Calculated properties

[PBEsol ΔSCF on r2SCAN+rVV10 geometries] hydroxylated α-Al2O3(0001), with 15.3 bridging OH per nm², Ta atom (in C12H29N3Ta; bonded to 3 N, and to 3 O of the surface) of the adsorbed product of the step O-H* + Ta(NtBu)(NEt2)3 → O-Ta(NtBu)(NEt2)2* + HNEt2, coverage 0.73 per nm² (remark: not checked against measurements; the product may have lower forms; less sure for a transition metal in a compound): core-level Ta 4f7/2 binding-energy shift (relative to Ta bonded to 4 N in gaseous Ta(NtBu)(NEt2)3) = -0.60 eV
[HSE06 on r2SCAN geometries] indium gallium oxide (amorphous, 3 In per 1 Ga), O atom (bonded to 3 In and 1 Ga; 2.58 Å from the defect) at an O vacancy with one H 2.3 Å away (charge -1; as H on metal; the missing O was bonded to 3 In; the metals nearest to the vacant site are In at 1.3 Å, In at 2.0 Å, In at 2.5 Å, In at 3.7 Å and In at 3.8 Å) (remark: such values missed their lab check; a learned potential made the glass; the structure isn't a minimum in HSE06; it may ionize in a larger cell; metals trap two of the electrons, and in HSE06 such forms are almost never as stable as charge +1): ¹⁷O quadrupole coupling C_Q (eQV_zz/h) = 2.71 MHz
[HISS + one-dimensional multiphonon theory with HSE06 coupling] beta-silicon nitride, C incorporated on the Si sublattice adjacent to Ti incorporated on the Si sublattice, net spin 1 μB at charge -1 and 0 μB at charge -2, in a metastable form at charge -2 (remark: it has rearranged away from the named sites; a lower electronic state was found; one vibration describes it poorly; such values missed their lab check badly, and real capture can be far faster): electron capture cross section by direct multiphonon emission at room temperature for the defect in charge state -1 = 8.8e-18 cm²
[DFT-HSE06] alpha-quartz silica (P3221), Zr incorporated on the Si sublattice adjacent to K in an interstitial position, charge 0, spin 1/2, about C1 symmetry, nucleus: Zr with 4 O at 1.98 to 2.03 Å, part of the defect and with the most spin (remark: this charge is never the stable one): local spin population from Voronoi analysis = 0.688 electrons, l = 0 projected spin population in the atom's PAW sphere = 0.104 electrons, p-orbital spin population in the atom's PAW sphere = -0.003 electrons, d-orbital spin population in the atom's PAW sphere = 0.417 electrons, f-orbital spin population in the atom's PAW sphere = 0.001 electrons
[DFT-HSE06] hexagonal lanthanum oxide, N incorporated on the O sublattice adjacent to N incorporated on the O sublattice, charge +2, spin 1, on the O site with 6 La at a mean 2.73 Å and the O site with 4 La at a mean 2.39 Å, about Cs symmetry, nucleus: La with 6 O at 2.31 to 2.86 Å and 1 N at 2.70 Å, 2.7 Å from the atom with the most spin, mean of 2 alike (remark: the isotropic part lacks core polarization): A_iso(¹³⁹La) = 34.0 MHz, anisotropic ¹³⁹La hyperfine coupling constant b (A∥ = a + 2b) = 7.09 MHz
[G0W0@ωB97X-D3(BJ)//ωB97X-D3(BJ)] gaseous Ge(MeCp)2, name: bis(methylcyclopentadienyl)germanium: binding energy of the occupied level numbered 13 from the HOMO, degenerate sets counted once = 17.4 eV, binding energy of the occupied level numbered 14 from the HOMO, degenerate sets counted once = 17.8 eV
[r2SCAN+rVV10] hydrogen-passivated Si(110) surface with one H per outermost Si atom, surface Si atom (bonded to 2 Si, and to 2 Cl of the adsorbate; 1.2 Å above the adsorbate-free surface's top heavy atom) beside reacted Cl2 (split into 2 × Cl (on Si)), coverage 0.80 per nm² (remark: other products may be lower): internuclear distance of the silicon-silicon bond = 2.38 angstrom, shortest Si–Cl bond length to the adsorbate = 2.07 angstrom, longest surface–adsorbate Si–Cl bond = 2.08 angstrom
[optB88-vdW on rev-vdW-DF2 geometries] clean β-Mo2N (001) surface, ordered monolayer of the phosphonic acid C18H39O3P (R-PO(OH)2 → RPO3H* + ½ H2, R = octadecyl), 3.69 molecules per nm², 2 per cell (remark: not checked against measurements; r2SCAN+rVV10's magnetism here may be an artefact; noisy by about 0.05 eV): Φ_bare = 4.15 eV
[transition-state theory with Eckart tunneling on r2SCAN-D4//ωB97X-D3(BJ)] gas-phase proton-transfer reaction AlH(CH3)F + HF → AlHF2 + CH4 (remark: the same calculation in ωB97M-V missed its lab check on rates; overstated, as the saddle lies below the reactants): log10 k at 100 °C (high-pressure limit, k in cm³ molecule⁻¹ s⁻¹) = -9.3, log10 k at 200 °C (high-pressure limit, k in cm³ molecule⁻¹ s⁻¹) = -9.5, log10 k at 300 °C (high-pressure limit, k in cm³ molecule⁻¹ s⁻¹) = -9.9, log10 k at 400 °C (high-pressure limit, k in cm³ molecule⁻¹ s⁻¹) = -10.2
[optB86b-vdW] bilayer of SnSSe (S-Sn-Se from the bottom) in AbC BaC stacking, sites lettered from the bottom, anions in capitals (remark: not checked against measurements): electrostatic potential offset between vacuum plateaus (top minus bottom) = 511.5 mV, interlayer shear mode frequency in the rigid-layer approximation = 20.4 cm^-1, rigid-layer compressional mode frequency = 29.1 cm^-1
[PBEsol ΔSCF on r2SCAN geometries] zinc blende gallium antimonide, H in an interstitial position, charge +1, atom: Sb with 1 H at 1.76 Å and 3 Ga at 2.67 Å, 1.8 Å from the defect (remark: such values missed their lab check, which had only other elements; one k-point can split like atoms by about 0.3 eV; less sure, as charge may have moved towards the hole): Sb 3d binding energy shift with respect to the pristine bulk = 0.69 eV
[PBEsol ΔSCF on r2SCAN+rVV10 geometries] hydroxylated monoclinic ZrO2(-111) surface (4.5 bridging OH/nm²), Si atom (bonded to 3 Cl and Si) of intact adsorbed Si2Cl6, coverage 0.75 per nm² (remark: its lab check passed, but had no case like this; partly dissociated, with a bond stretched by over 18%; a bond of the surface opens): Si 2p3/2 core-level binding energy (CLBE, from the surface's pre-adsorption vacuum level, aligned to one measured peak) = 106.60 eV
[r2SCAN ΔSCF on r2SCAN+rVV10 geometries] MgO(100) (clean surface), N atom (bonded to 2 C and Zr, and to Mg of the surface; N-C 1.46 Å, N-Zr 2.17 Å, N-surface Mg 2.29 Å; one of 2 alike) of intact adsorbed Zr(NMe2)4, coverage 0.71 per nm² (remark: its lab check passed, but had no case like this): N 1s core-level binding energy (CLBE, from the surface's pre-adsorption vacuum level, aligned to one measured peak) = 402.33 eV
[DFT-r2SCAN] silicon carbide (P63mc), Si-site B at the Si-core 90° partial (Shockley type, basal plane), 4H polytype, Burgers vector 1/3⟨1-100⟩, line along ⟨11-20⟩, glide plane (0001), core structure: glide set, with the single-period reconstruction, one defect per 12.3 Å of line: shortest bond length of B at the dislocation core in the 0 charge state = 1.60 angstrom, Löwdin Q(B), core site, charge state 0 = 0.20 e, separation between the most favourable binding site and the centre of the dislocation core in charge state 0 = 1.7 angstrom, excess Voronoi volume, in the undecorated dislocation core, of the lowest-energy site for defect charge 0 = 10.5 %
[DFT-r2SCAN] P substituting for Al at the coincidence interface of Al-terminated θ-CuAl2(001) with Ti(0001), one solute atom per 1.08 nm², matched at 3:15 surface cells, rotated by 15°, Ti strained by 0.1% and -3.6% (remark: not checked against measurements; an idealized interface, with no sites tried inside the Ti; the partner has distorted; may depend strongly on the coverage; the host has moments that may be an artifact; the interface was relaxed in a higher electronic state; the conductor would break within itself first; the fracture surfaces are metastable): ΔE_seg^FS from substitutional bulk CuAl2 sites, solute on the Ti fracture surface (negative = bound) = -2.45 eV
[r2SCAN+rVV10 on rescaled rev-vdW-DF2 geometries] F migration (outward) at Al3Ti(110) (Al termination), the most weakly bound atom of an adsorbed layer of 5.7 F atoms/nm² (4 per cell), with the others left on the surface, from its most stable site up to 2.15 Å deep to that on the surface (remark: not checked against measurements; a lower route may have been missed): overall activation energy (no ZPE) = 1.23 eV
[binary-encounter-Bethe (BEB) theory on G0W0 levels//ωB97X-D3(BJ)] gaseous SiCl(NCO), name: chloro(isocyanato)silicon (remark: not checked against measurements): electron energy at the ionization cross section maximum = 75 eV
[PBEsol on r2SCAN geometries] CoSi2 (Fm-3m), Os migration by the vacancy mechanism, on Co's site, paired with a vacancy of Co (remark: not checked against measurements; the host rearranges differently round the pair and the lone vacancy): solute–vacancy binding enthalpy at 0 K (positive when the pair is bound) = 0.15 eV
[optB88-vdW//rev-vdW-DF2] Si2Cl6(ad) → SiCl2SiCl3(ad) + Cl(ad) on Co/Si-terminated CoSi(100) precovered with CO at 3.4 × 10¹⁴ cm⁻², 1.17 nm² cell (remark: the same calculation in rev-vdW-DF2 missed its lab check on clean surfaces' barriers): forward barrier E_a,fwd, referenced to the adsorbed reactant = 0.08 eV, transition-state destabilisation relative to the clean surface, both energies referenced to the gas (positive = less stable) = 0.53 eV
[HSE06 on r2SCAN geometries] amorphous Si3N4 with one added Sb atom, charge 0, mean over cells' lowest sites (remark: not checked against measurements; a learned potential made the glass; charge or spin leaves the guest in some cells; the guest binds to a flaw of the glass in some cells): insertion energy relative to an isolated Sb atom = 0.67 eV
[r2SCAN+rVV10] ferroelectric Pca2_1 Hf0.5Zr0.5O2(001) film sandwiched between Ti-terminated TiN(111) electrodes under short-circuit conditions, 8 cation planes thick, ordered alloy, rock-salt TiN strained to fit the film, abrupt single-domain model, polarization counted from cubic fluorite, with Mo in place of the metal of the electrode's first plane at its top interface, polarized away from the top interface (remark: not checked against measurements; the film became distorted at an interface; the reference film became distorted at an interface): ΔΦ_Bn at the top interface vs. the unmodified interface = 0.44 eV
[HSE06 on r2SCAN+rVV10 geometries] polar Pca2₁ ZrO2 containing Lu on 6.25% of cation sites together with compensating O-site vacancies on 1.56% of O sites, (001) film at 0% biaxial strain, one quasi-random Zr30Lu2O63 cell, lowest unconstrained path found for polarization reversal in 32 formula units (remark: not checked against measurements): polarisation switching barrier = 28.7 meV per formula unit
[r2SCAN on r2SCAN+rVV10 geometries] AlN(0001) with 75% F coverage relative to the top-layer Al sites, C atom (bonded to 3 H and N; C-N 1.50 Å) of intact adsorbed HNMe2, coverage 1.00 per nm² (remark: the slab has an unscreened polarization field; a bond of the surface opens): C Bader charge (ground state) = 0.23 e, net Bader charge of the core-ionized carbon atom, core-hole charge included = -0.81 e, Bader electrons gained by the adsorbate upon core-hole creation (overestimates the charge transfer) = 0.12
[G0W0@ωB97X-D3(BJ)//ωB97X-D3(BJ)] gaseous PH2(NHMe), name: (methylamino)phosphine: binding energy of the occupied level numbered 1 from the HOMO, degenerate sets counted once = 9.6 eV, binding energy of the occupied level numbered 2 from the HOMO, degenerate sets counted once = 9.8 eV, binding energy of the occupied level numbered 3 from the HOMO, degenerate sets counted once = 13.3 eV, binding energy of the occupied level numbered 4 from the HOMO, degenerate sets counted once = 13.6 eV, binding energy of the occupied level numbered 5 from the HOMO, degenerate sets counted once = 15.1 eV, binding energy of the occupied level numbered 6 from the HOMO, degenerate sets counted once = 15.4 eV
[DFT-r2SCAN] cubic boron arsenide, Si incorporated on the As sublattice adjacent to H in an interstitial position, in its lowest form at each charge (remark: the pair may not be bound; not checked against measurements): lowest principal value of the force dipole tensor at defect charge q = -2, Fermi level at the top of the valence band (positive when it dilates the crystal) = 1.8 eV, middle of the three eigenvalues of the elastic dipole P, charge state q = -2, Fermi level pinned at the VBM, P > 0 for expansion = 2.0 eV, maximum eigenvalue of the elastic dipole tensor P_ij for q = -2 and E_F = E_VBM (positive = expansive) = 8.7 eV
[DFT-r2SCAN] amorphous InGaZnO_x (In/Ga/Zn molar ratio 10/1/1), In atom (bonded to 5 O; to 6 O without the defect; 3.85 Å from the defect) at an O vacancy holding two H (charge +2; as one H on metal and a hydroxyl; the missing O was bonded to 3 In and 1 Ga; nearest metals Ga at 1.8 Å, In at 2.2 Å, In at 2.5 Å, In at 2.8 Å and In at 3.6 Å) (remark: not checked against measurements; a learned potential made the glass; includes a lasting rearrangement of the glass; without the cell's charged background, about 0.2 eV higher per unit of positive charge; with the core hole its sign may differ): In 1s binding energy shift in the initial-state approximation, relative to the In mean in the pristine film = -0.20 eV, In 1s binding energy shift in the initial-state approximation, relative to the same atom without the defect = 0.09 eV
[harmonic transition-state theory on RPBE//rev-vdW-DF2] surface step Rh(hfac)* → Rh* + hfac* on Rh(100), hfac: hexafluoroacetylacetonate: log10 of the site-normalized backward rate constant in s⁻¹ at unit coverages, 300 °C = 7.3
[DFT-HSE06] IGZO (P2/m), F incorporated on the O sublattice adjacent to W incorporated on the In sublattice, with its cations ordered, on the In site with 6 O neighbours at a mean 2.19 Å and the O site with 1 Ga + 3 In neighbours at a mean 2.15 Å, net spin 1 μB at charge +3 and 2 μB at charge +2 (remark: the pair isn't bound at some charges; such energies were too low in their lab check): vertical photoionization energy for electron emission from charge state +2 = 1.63 eV, vertical emission energy for radiative capture of a hole by the defect in charge state +2 = 1.39 eV
[DFT-HSE06] zinc blende ZnS (F-43m), Ni incorporated on the Zn sublattice, in its lowest form at each charge (remark: not checked against measurements): change in defect formation energy at -1.5% volumetric strain under hydrostatic deformation, charge state 0 = -13 meV, change in defect formation energy at +1.5% volumetric strain under hydrostatic deformation, charge state 0 = 12 meV, change in defect formation energy at -2% biaxial strain in the (001) plane, most favorable orientation, charge state 0 = -28 meV, change in defect formation energy at +2% biaxial strain in the (001) plane, most favorable orientation, charge state 0 = -10 meV, formation energy at -1% strain under [110] uniaxial stress relative to the unstrained crystal, charge state 0, energetically most favourable orientation = -12 meV, formation energy at +1% strain under [110] uniaxial stress relative to the unstrained crystal, charge state 0, energetically most favourable orientation = -13 meV
[HSE06 on r2SCAN geometries] surface-fluorinated monoclinic HfO2(-111) (F areal density 18.3 nm⁻²), recoil ejection of HfF from the surface, kick along the outward normal to the group HfF as a whole with ligands that it shared with its neighbours, which has 4 Hf-O, 3 Hf-F and 1 F-Hf bonds to the surface and whose Hf lies 2.72 Å below the highest atom, 1.31 nm² cell at 0 K (remark: not checked against measurements): rigid separation energy of neutral HfF from the surface (no atoms relaxed) = 19.48 eV
[PBEsol ΔSCF on r2SCAN+rVV10 geometries] GaN(10-10) (clean surface), surface Ga atom (bonded to 3 N, and to F of the adsorbate; 0.1 Å below the adsorbate-free surface's top heavy atom) beside intact adsorbed BF3, coverage 1.01 per nm² (remark: its lab check passed, but had no case like this; partly dissociated, with a bond stretched by over 18%): Ga 2p3/2 relative binding energy (substrate line set to zero) = 0.44 eV
[harmonic transition-state theory on RPBE//rev-vdW-DF2] reaction Ru(C6H6)(tmm)* → Ru(cyclo[CCHCHCHCHCH])(tmm)* + H* on Ru(0001) precovered with 10.1 H per nm², 1.59 nm² cell, tmm: trimethylenemethane (remark: the barrier may be too high, as the path starts above the reactants' lowest state; the search may have missed a lower arrangement of the layer; may be too fast, as any rise to the separated fragments isn't counted; the reactant is unbound in this method, so this means little): log₁₀ of the forward rate constant k_f (s⁻¹) at 200 °C = 8.6, log₁₀ of the forward rate constant k_f (s⁻¹) at 300 °C = 9.4, log₁₀ of the forward rate constant k_f (s⁻¹) at 400 °C = 9.9